Computed values

[r2SCAN+SOC] AgInBi in Immm: density of states within about 0.2 eV of the Fermi energy = 0.404 states/eV per atom
[r²SCAN] TaNb2Ge2 in P4/mbm, (100) surface, 6.8 Å film: density of states within about 0.2 eV of the Fermi energy = 0.872 states/eV per atom
[GGA-PBEsol] rhombohedral Ba2Pt2Al in R-3m, No. 166, (10-11)-oriented surface, 15.0 Å film (remark: doubtful: the cells may differ in a second way, such as a distortion that only some of them made, so their differences needn't come from the stated change): density of states within about 0.2 eV of the Fermi energy = 0.656 states/eV per atom
[HSEsol] Co2PtNi2Al5, slab cut parallel to the (101) plane, about 8 Å thick (on the ordered crystal's own axes), with Si for the outermost Al: density of states within about 0.2 eV of the Fermi energy = 0.319 states/eV per atom, spin polarisation in the vicinity of the Fermi level = -7.99 %, largest atomic spin magnetic moment = 1.684 μB
[vdW-DF3-opt1] MoAlSb, (100) film, about 9 Å thick: density of states within about 0.2 eV of the Fermi energy = 0.801 states/eV per atom
[r2SCAN+rVV10] Rh3NiGa2 in P-3m1, (11-20) surface, 4.2 Å film (remark: doubtful): density of states within about 0.2 eV of the Fermi energy = 0.682 states/eV per atom
[r²SCAN] AgSO4 in I-4, (100) surface, 5.9 Å film: density of states within about 0.2 eV of the Fermi energy = 0.654 states/eV per atom
[HSE] orthorhombic YIrZn in Cmcm, No. 63, (100)-oriented surface, 4.1 Å film: density of states within about 0.2 eV of the Fermi energy = 0.336 states/eV per atom
[optB88-vdW] Sc4WRu5 in P4/mmm, (110) surface, 8.9 Å film: density of states within about 0.2 eV of the Fermi energy = 0.807 states/eV per atom
[GGA-PBEsol] tetragonal ZrTaSi in I4/mmm, No. 139, (001)-oriented surface, 7.3 Å film (remark: doubtful): density of states within about 0.2 eV of the Fermi energy = 0.629 states/eV per atom
[BEEF-vdW] LaAg2Zn, slab cut parallel to the (11-20) plane, about 11 Å thick (on the ordered crystal's own axes), with Cu for the outermost Ag: density of states within about 0.2 eV of the Fermi energy = 0.792 states/eV per atom
[HSE] orthorhombic PtSi in Pnma, (110) surface, 6.1 Å film: density of states within about 0.2 eV of the Fermi energy = 0.297 states/eV per atom
[GGA-PBEsol] hexagonal Co2Sn3 in P6_3/mmc, No. 194, (0001)-oriented surface, 18.9 Å film: density of states within about 0.2 eV of the Fermi energy = 0.704 states/eV per atom
[LDA] Sc2NiAl4Si2, slab cut parallel to the (001) plane, about 9 Å thick (on the ordered crystal's own axes): density of states within about 0.2 eV of the Fermi energy = 0.655 states/eV per atom
[rMS-RPBEl] Hf2RuZn in P4/mmm: density of states within about 0.2 eV of the Fermi energy = 0.350 states/eV per atom
[r2SCAN+SOC] tetragonal Mg5In2Ga in I4/mmm, No. 139, (100)-oriented surface, 11.1 Å film (remark: doubtful): density of states within about 0.2 eV of the Fermi energy = 0.436 states/eV per atom
[r²SCAN] NbNiSi2 in P4/nmm, (100) surface, 8.9 Å film: density of states within about 0.2 eV of the Fermi energy = 0.604 states/eV per atom, spin polarisation in the vicinity of the Fermi level = -1.24 %, largest atomic spin magnetic moment = 0.351 μB
[optB88-vdW] AuBi, slab cut parallel to the (001) plane, about 12 Å thick: density of states within about 0.2 eV of the Fermi energy = 0.475 states/eV per atom
[GGA-PBEsol] rhombohedral Pd3AuBi6Sb2 in R-3, No. 148, (0001)-oriented surface, 7.9 Å film (remark: doubtful: the cells may differ in a second way, such as a distortion that only some of them made, so their differences needn't come from the stated change): density of states within about 0.2 eV of the Fermi energy = 0.490 states/eV per atom
[r²SCAN] Ni4Zn in R-3m, (10-11) surface, 6.5 Å film: density of states within about 0.2 eV of the Fermi energy = 0.916 states/eV per atom, spin polarisation in the vicinity of the Fermi level = -59.78 %, largest atomic spin magnetic moment = 0.921 μB
[r²SCAN] PtNi4 in I4/m, (110) surface, 8.0 Å film: density of states within about 0.2 eV of the Fermi energy = 1.159 states/eV per atom, spin polarisation in the vicinity of the Fermi level = -70.15 %, largest atomic spin magnetic moment = 1.034 μB
[GGA-PBEsol] BaGeAs, (11-20) film, about 9 Å thick, with Al for the outermost As: density of states within about 0.2 eV of the Fermi energy = 0.491 states/eV per atom
[rVV10] rhombohedral Zr3VSe8 in R-3m, No. 166, isolated sheet, 2 layers: density of states within about 0.2 eV of the Fermi energy = 0.455 states/eV per atom, spin polarisation in the vicinity of the Fermi level = 84.35 %, largest atomic spin magnetic moment = 1.272 μB
[BEEF-vdW] tetragonal Au2CuIn in I4/mmm, No. 139, (100)-oriented surface, 4.2 Å film: density of states within about 0.2 eV of the Fermi energy = 0.403 states/eV per atom
[N12] orthorhombic WMo2Ge4Si2 in Fmm2, No. 42, (110)-oriented surface, 8.0 Å film: density of states within about 0.2 eV of the Fermi energy = 0.508 states/eV per atom
[mBEEF] LaZnAs2, slab cut parallel to the (100) plane, about 8 Å thick (on the ordered crystal's own axes), with Mg for the outermost Zn: density of states within about 0.2 eV of the Fermi energy = 0.487 states/eV per atom
[HSE] Nb5Al3 in I4/mcm, (101) surface, 11.3 Å film: density of states within about 0.2 eV of the Fermi energy = 0.609 states/eV per atom
[GGA-PBEsol] SrMg4 in I4/m, (101) surface, 12.8 Å film: density of states within about 0.2 eV of the Fermi energy = 0.600 states/eV per atom
[LDA] tetragonal HfZr3Au2 in P4mm, No. 99, (110)-oriented surface, 6.9 Å film: density of states within about 0.2 eV of the Fermi energy = 1.557 states/eV per atom
[HSE] rhombohedral Sc4Pt2AuAg in R-3m, No. 166, (11-20)-oriented surface, 7.0 Å film: density of states within about 0.2 eV of the Fermi energy = 0.483 states/eV per atom
[HSE] cubic AuCu in Pm-3m, No. 221, (110)-oriented surface, 6.5 Å film (remark: doubtful): density of states within about 0.2 eV of the Fermi energy = 0.245 states/eV per atom
[HSEsol] NbCrSi in P-62m, (10-10) surface, 11.4 Å film: density of states within about 0.2 eV of the Fermi energy = 0.289 states/eV per atom, spin polarisation in the vicinity of the Fermi level = -39.86 %, largest atomic spin magnetic moment = 2.908 μB